Calculations on Y2InGaN4 (R3m) with revTPSS yield an effective mass of electrons of 0.33 m₀.
Calculations on ScBa2Ni3O7 (#47) (pressure: 8 GPa) with HSEsol yield a magnetization M of 0.24 μB/atom.
With DFT (LDA), we obtain for CaZnSeTe (#160) (remark: doubtful: it includes the strain energy of another functional's geometry) a ΔEf of -1.00 eV/atom.
Calculations on W3GePb5 (#42) with DFT-PBE yield an electronic DOS in a window of about ±0.2 eV centered on the Fermi energy of 0.682 states/eV per atom.
With PET-OMAD-S (machine-learned potential), we obtain for Mg2CdGe3O6 (#8) an average volume per atom of 14.1 Å³/atom.
With DFT-PBEsol, we obtain for K2AgRuF6 (#225) a ΔEf of -1.94 eV/atom.
Calculations on Hg2ZnTe3 (C2) (+2% biaxial strain in the (001) plane, other dimensions held) with DFT-PBE yield an average nearest-neighbor distance ⟨dNN⟩ of 2.717 Å, a shortest center-to-vertex distance in the Zn coordination polyhedron of 2.702 Å and a distance from zinc to the furthest atom in its first coordination sphere of 2.797 Å.
Calculations on cubic K2TeBr6 with DFT-PBEsol yield an effective mass of electrons of 0.34 m₀.
With CHGNet 0.3.0 (machine-learned potential), we obtain for beta-quartz SiO2 a shear modulus (VRH average) of 33.01 GPa, a VRH Young's modulus of 91.36 GPa, a relative energy E_rel (reference: P3121 structure) of 0.79 meV atom⁻¹, a Poisson's ratio (Voigt–Reuss–Hill average) of 0.384, a longitudinal acoustic velocity (polycrystalline average) of 8.606 km s⁻¹ and a shear sound speed (polycrystalline) of 3.735 km s⁻¹. Experiment gives it a shear modulus of 41.5 GPa (beta quartz), a Young's modulus of 99.1 GPa (high quartz, high-temperature phase), a Poisson's ratio of 0.194 (beta quartz), a longitudinal speed of sound of 6.964 km/s (β-quartz, single crystal, 1000 K, Hill average from single-crystal constants, resonance) and a transverse speed of sound of 4.015 km/s (β-quartz, single crystal, 1000 K, Hill average from single-crystal constants, resonance).
With DFT-r2SCAN, we obtain for Pb2ZrTiO6 (#25) ((001)-plane biaxial strain: -0.5%) an average volume per atom of 13.8 Å³/atom.
With PET-OMat-S (machine-learned potential), we obtain for Ta5NbN6 (Imm2) an average volume per atom of 11.6 Å³/atom.
With PBE+D3(BJ), we obtain for S3Cl2 (#14) an average volume per atom of 23.6 Å³/atom.
With HSE06@PBE, we obtain for Li2TaNbO6 (#148) ((0001)-plane biaxial strain: +2%) a calculated bandgap energy of 4.65 eV.
With DFT-PBEsol, we obtain for RhCuAl4 (#97) ([001] axis strained by +2%, remaining dimensions unchanged) an axial stress under uniaxial loading (tensile positive) of 3.837 GPa.
With DFT-HSE06, we obtain for an ultrathin sheet of CdBr2 a conduction band minimum below the vacuum level of 3.38 eV.
With DFT-PBE, we obtain for PtSeTe (#156) an average volume per atom of 24.2 Å³/atom.